Computed values

Calculations on $\mathrm{Ar_{i}}$ migration in 3C-carborundum (q=0) with DFT-HSE06 (remark: r2SCAN's value in the smaller cell, where this and the later corrections are taken, differs from the larger cell's by 0.23 eV; this method missed its lab check) yield a migration energy for three-dimensional diffusion of 1.72 eV.
Calculations on $\mathrm{Ca_{i}}$ migration in zinc monoxide (q=+2) with DFT-HSE06 (remark: In r2SCAN a form with the displaced host atom further from the guest, or the host further rearranged, lies up to 0.3 eV below the lowest compact form; this method missed its lab check) yield a migration energy within the (0 0 1) plane of 0.49 eV.